Computed values

| formula | space group | case | theory | remark | result | observed |
|---|---|---|---|---|---|---|
| Al4Mn (110) | No. 87 | 4.4 Å thick layer | PBEsol+SOC | - | net magnetic moment μ 0.49 μB per atom | - |
| ordered Y4BiTe1.5S1.5 | No. 12 | - | DFT-PBEsol | - | E_form -1.48 eV atom⁻¹ | - |
| BNbV | No. 139 | - | DFT (r2SCAN) | - | E_form -0.62 eV atom⁻¹ | - |
| CaLa2Ni2 | No. 65 | - | PET-OMat-S (machine-learned potential) | - | E_form -0.26 eV atom⁻¹ | - |
| BaIrOPtS5 | No. 1 | - | SevenNet-0 (machine-learned potential) | - | incompressibility 51 GPa | - |
| Ti2PdZn | F-43m | - | SOGGA | - | N(E) within ~0.4 eV of E_F 0.896 states/eV per atom; spin polarisation in the vicinity of the Fermi level 70.06 %; largest local spin magnetic moment μ_spin 1.014 Bohr magnetons | - |
| HfMo2O8 | - | neutral Mo-site vacancy (V_{Mo}) in a sheet, 33 atoms/cell | hybrid DFT (HSE06) | doubtful | EA 6.83 eV | - |
| MnN | No. 139 | Ga on the Mn site (Ga_{Mn}), 1 of 16 replaced | hybrid DFT (HSE06) | - | net spin magnetisation per cell 3.411 Bohr magnetons; largest local spin magnetic moment μ_spin 3.792 Bohr magnetons | - |
| TaNb6 | I4/mmm | neutral Ta-on-Nb antisite (site 2 of 3), 35-atom cell, Ta-rich | DFT-PBEsol | - | defect formation enthalpy ΔH_f -0.01 eV | - |
| NbRh | Pmma | - | r²SCAN+rVV10 | - | N(E) within ~0.4 eV of E_F 0.836 states/eV per atom | - |
| AgCl (110) | No. 136 | 7.5 Å thick layer | DFT-PBEsol | doubtful: the cells may differ in a second way, such as a distortion that only some of them made, so their differences needn't come from the stated change | EA 4.32 eV | AgCl (Fm-3m): electron affinity 3 eV |
| Co2NiAl3 | P3m1 | (11-20) surface, 8.1 Å film | DFT (r2SCAN) | - | net magnetic moment μ 0.54 μB per atom | - |
| IrO12Sc6 | No. 148 | - | DFT (LDA) | - | largest local spin magnetic moment μ_spin 1.099 Bohr magnetons | - |
| LaInZnSe3 | P21/m | - | DFT (r2SCAN) | - | average electron effective mass 0.30 mₑ | - |
| MgPd14V | No. 123 | Cu on the Pd site (Cu_{Pd}) (site 1 of 5), 1 of 28 replaced | DFT-PBEsol | doubtful | net spin magnetisation per cell 1.427 Bohr magnetons | - |
| AuFrSe | No. 63 | - | hybrid DFT (HSE06) | - | calculated min. direct gap 2.542 eV | - |